According to r2SCAN-D4//PBE0-D3(BJ), the gas-phase reaction AsH2(nPr) → AsH + C3H8 (remark: not checked against measurements) has a ΔH_rxn at 298 K of 123.1 kJ mol⁻¹. At the PBE0-D3(BJ)//ωB97X-D3(BJ) level, the gas-phase ligand-exchange reaction WCl6 + Al(CH3)3 → W(CH3)Cl5 + Al(CH3)2Cl (remark: not checked against measurements) shows a ΔrH(298 K) of -52.9 kJ mol⁻¹. According to PW6B95-D3(BJ)//ωB97X-D3(BJ), the O-transfer channel of the gas-phase PtCl2(CO) + N2O reaction leading to PtOCl2(CO) + N2 (remark: the same calculation in ωB97M-V missed its lab check on transition metals' reaction enthalpies; strong spin-orbit coupling is left out) has a ΔrH(298 K) of -21.7 kJ mol⁻¹. According to ωB97M(2)//PBE0-D3(BJ), the gas-phase reaction MoOCl2 → MoOCl + Cl has a ΔrH(298 K) of 427.8 kJ mol⁻¹. According to PBE0-D3(BJ)//ωB97X-D3(BJ), the gas-phase reaction CoCp(CO) + B(OH)(OSiH3)2 → CoH(OB(OSiH3)2)Cp(CO) (second reactant: a molecular model of boron's hydroxyl; surface modeled: silica) (remark: not checked against measurements) has a ΔrH(298 K) of 35.2 kJ mol⁻¹. According to CCSD(T)//PBE0-D3(BJ), the gas-phase reaction Mo(CH2CHCH2)4 → MoH(CH2CHCH2)3 + CH2CCH2 (remark: not checked against measurements) has a ΔrH(298 K) of 219.4 kJ mol⁻¹. At the r2SCAN-D4//PBE0-D3(BJ) level, the gas-phase reaction SnH3(NEt2) → SnH3(NHEt) + C2H4 (remark: not checked against measurements) shows a ΔH_rxn at 298 K of 78.3 kJ mol⁻¹. According to ωB97M-V//PBE0-D3(BJ), the gas-phase reaction Mo(CH2CHCHCH2)3 → Mo(CH2CHCHCH2)2 + CH2CHCHCH2 (remark: not checked against measurements; unsure, as CCSD(T) disagrees; a ground state's spin is unsure) has a ΔrH(298 K) of 153.8 kJ mol⁻¹. According to ωB97M-V//PBE0-D3(BJ), the gas-phase reaction Sc(iPr-amd)3 + H2O → Sc(OH)(iPr-amd)2 + HiPr-amd (iPr-amd: N,N'-diisopropylacetamidinato) (remark: not checked against measurements) has a ΔH_rxn at 298 K of 35.1 kJ mol⁻¹, a G(products) − G(reactants) at 298 K and 1 bar of 7 kJ mol⁻¹, a G(products) − G(reactants) at 500 K and 1 bar of -13 kJ mol⁻¹ and a G(products) − G(reactants) at 700 K and 1 bar of -34 kJ mol⁻¹. According to ωB97M(2)//PBE0-D3(BJ), the gas-phase reaction Be(OEt)2 → Be(OH)(OEt) + C2H4 (remark: not checked against measurements) has a ΔH_rxn at 298 K of 51.2 kJ mol⁻¹. According to r2SCAN-D4//PBE0-D3(BJ), the gas-phase reaction GeMe3(OiPr) → GeMe3(OH) + propene (remark: not checked against measurements) has a ΔH_rxn at 298 K of 64.7 kJ mol⁻¹. According to PBE0-D3(BJ), the gas-phase reaction ZnCl(NEt2) → ZnCl(NHEt) + C2H4 (remark: not checked against measurements) has a ΔH_rxn at 298 K of 97.2 kJ mol⁻¹ and an entropy of reaction at 298 K and 1 bar of 173 J/(mol K).